Calculated properties

Pnnm Pd₂B (101)/Pmc2₁ InGaN₂ (010) [wurtzite (10-10)] interface
functional: r2SCAN+rVV10 with HSE06 band edges
remark: this method failed a lab check: a barrier's change between two metals on one substrate
electron barrier: 0.111 eV
hole barrier: 1.48 eV

Fd3̄m LaRu₂ (110)/Fd3̄m La₂Zr₂O₇ (110) interface
functional: r2SCAN+rVV10 with HSE06 band edges
remark: this method failed a lab check: a barrier's change between two metals on one substrate
electron barrier: 1.52 eV
hole barrier: 4.02 eV

Pnma Cs2S(001) on R-3c TeO3(10-11)
functional: r2SCAN+rVV10 with HSE06 band edges
valence offset (film less substrate): 2.89 eV
conduction offset (film less substrate): 2.96 eV

P3̄m1 HfTe₂ (0001)/Fm3̄m La (111) interface
functional: r2SCAN+rVV10
work of separation: 1.71 J/m²
shortest distance across: 3.10 Å
contact potential: 1.42 eV

C2/c Cu6Sn5(110) on Fm-3m CaS(100)
functional: r2SCAN+rVV10 with HSE06 band edges
remark: this method failed a lab check: a barrier's change between two metals on one substrate
electron barrier: 1.26 eV
hole barrier: 2.14 eV

Ta (111)/1L ZrS₃
functional: r2SCAN+rVV10 with HSE06 band edges
remark: the sheet didn't stay whole; this method failed a lab check: a barrier's change between two contacts, against spectra
electron barrier: -0.0566 eV
hole barrier: 2.08 eV

I4/mmm Ba₂ZrO₄ (110)/I4₁/amd ScVO₄ (100) interface
functional: r2SCAN+rVV10 with HSE06 band edges
valence offset (film less substrate): 1.49 eV
conduction offset (film less substrate): 1.96 eV

Im3̄m Na (110)/Fm3̄m VH₂ (111) interface, coincidence cell 2
functional: r2SCAN+rVV10
work of separation: 0.938 J/m²
shortest distance across: 2.26 Å
contact potential: -1.58 eV

junction between InP and Zn₀.₃₁₂₅Mg₀.₆₈₇₅Se, pseudomorphic on InP(110)
functional: HSE06 with spin–orbit coupling
hole barrier from the first layer into the second: 1.06 eV
calculated first layer's gap: 1.38 eV
calculated second layer's gap: 2.97 eV

Al₀.₅P₀.₅O₁.₄₅N₀.₃₆/GaN interface
functional: r2SCAN with hybrid band edges
remark: a learned potential made the glass
hole barrier: 0.800 eV

HfTiN₂ [#123]
functional: r2SCAN
density: 9.90 g/cm³
energy above competing phases: 46 meV/atom
cohesive energy: 7.04 eV/atom
states at Fermi level: 0.40 per eV per atom

Fm3̄m Au (111)/C2/c CaGa₄O₇ (110) interface
functional: r2SCAN+rVV10
remark: this method failed a lab check: work of separation
work of separation: 1.09 J/m²

Fm3̄m HoN (100)/P6₃/mmc WSe₂ (0001) interface
functional: r2SCAN+rVV10 with HSE06 band edges
remark: 4f levels left out
valence offset (film less substrate): 0.860 eV
conduction offset (film less substrate): 0.274 eV

Pmc21 InGaN2(100) [wurtzite (11-20)] on Pnma CaSnO3(010)
functional: r2SCAN+rVV10
work of separation: 3.10 J/m²
shortest distance across: 2.10 Å
interface dipole: -0.329 eV

Fm3̄m CeO₂ (111)/P6̄c2 BaTiSi₃O₉ (0001) interface
functional: r2SCAN+rVV10 with HSE06 band edges
valence offset (film less substrate): 0.258 eV
conduction offset (film less substrate): -1.33 eV

Al3Pd on amorphous HfO2
functional: r2SCAN
remark: a learned potential made the glass
work function of the parted electrode: 4.13 eV
unrelaxed work of separation: 2.02 J/m²